{"formula": "interstitial molecular O2 in amorphous gallium zinc oxide (Ga:Zn = 5:1)", "xc": "HSE06 (relaxed in HSE06)", "remark": "a learned potential made the glass; not checked against measurements, and a related check on crystals missed", "s.d. of the 0/-2 charge transition level (CTL) among sites beside voids [eV]": 0.11, "s.d. of the 0/-1 charge transition level (CTL) among sites beside voids [eV]": 0.23, "s.d. of the -1/-2 charge transition level (CTL) among sites beside voids [eV]": 0.15}
{"formula": "interstitial molecular O2 in amorphous gallium zinc oxide (Ga:Zn = 1:2)", "xc": "HSE06 (relaxed in HSE06)", "remark": "a learned potential made the glass; not checked against measurements, and a related check on crystals missed", "s.d. of the 0/-2 charge transition level (CTL) among sites beside voids [eV]": 0.11, "s.d. of the 0/-1 charge transition level (CTL) among sites beside voids [eV]": 0.21, "s.d. of the -1/-2 charge transition level (CTL) among sites beside voids [eV]": 0.11}